Simulation summary

* α-cristobalite SiO2(101) surface with 4.9 Si-CH3 groups per nm², O atom (in CO; bonded to C) of reacted CO (turned into C2H3O (with CH3 from the slab, on Si)), coverage 0.61 per nm²: HSE06 ΔSCF on r²SCAN+rVV10 geometries (remark: not checked against measurements; other products may be lower) O 1s core-level shift with respect to C-bound O in gaseous CO -5.76 eV
* bare Mo(110) slab, (tert-butylimido)tris(dimethylamido)tantalum adsorbed, 1.12 nm² cell: transition-state theory on rev-vdW-DF2//r²SCAN+rVV10 (remark: this method missed its lab check on desorption) Arrhenius activation energy of molecular desorption at 250 °C 3.65 eV, log10 of the first-order rate constant for molecular desorption in s⁻¹ at 150 °C -20.1, log10 of the first-order rate constant for molecular desorption in s⁻¹ at 250 °C -11.8, log10 of the first-order rate constant for molecular desorption in s⁻¹ at 350 °C -6.1, log10 of the first-order rate constant for molecular desorption in s⁻¹ at 450 °C -2.1
* a shorted capacitor of polar (Pca21) ZrO2 (111) between Ru(0001) electrodes, 6 cation planes thick, hcp Ru strained to fit the film, abrupt single-domain model, polarization counted from cubic fluorite, polarized from bottom to top, with one O vacancy in the outermost layer at the top interface, one per 46 Å², neutral cell: PBEsol with a finer k-mesh on r²SCAN+rVV10 geometries (remark: not checked against measurements) defect formation energy of the vacancy (chemical potential from O2 at 0 K, no correction applied) 3.75 eV
* ZnInGaO4 (space group R3m), Rh on Ga's site: DFT-HSE06 0–0 transition energy for electron capture starting from charge state +1 1.99 eV, dFC (electron capture, initial charge state +1) 0.76 eV, mean phonon energy of the q → q − 1 electron-capture transition with q = +1 75 meV, lower-bound estimate of the Huang–Rhys parameter S for electron trapping in charge state +1 10.0, classical nonradiative multiphonon (NMP) barrier for electron capture in charge state +1 0.50 eV, peak emission energy Eem for electron capture at charge +1 (if radiative) 1.23 eV
* RhF2 adsorbed on Rh(111): RPBE//rev-vdW-DF2 (remark: the same calculation in rev-vdW-DF2 missed its lab check) formation energy with Rh(s), HF(g) and H2(g) as reference states 1.37 eV
* bare Cu(111) slab, tricarbonyl(trimethylenemethane)ruthenium adsorbed on a full inhibitor layer of butylphosphonic acid (bound by BuPO3H2 → PC4H10O3* + ½ H2; 5.4 per nm²), 1.48 nm² cell: optB88-vdW//r²SCAN+rVV10 (remark: not checked against measurements) molecular E_ads, negative for exothermic adsorption -0.49 eV
* SiF2CH3 adsorbed on RhSi(011) (MnP type, b < a < c setting) with Si termination: rev-vdW-DF2 minimum bond length from adsorbed-species silicon to surface rhodium 2.31 Å, shortest Si-Si bond length at the adsorbate/surface interface 2.81 Å, minimum bond length from adsorbed-species fluorine to surface silicon 1.95 Å, d(C–H) in the adsorbate 1.10 Å, d(C–Si) in the adsorbate 1.86 Å, maximum Si–F bond distance in the adsorbate 1.79 Å
* gas-phase ion-pair formation e⁻ + SnH(NMe2)2 → SnH(NMe2)⁺ + NMe2⁻ + e⁻: r²SCAN-D4//ωB97X-D3(BJ) (remark: not checked against measurements) thermochemical threshold at 0 K 8.20 eV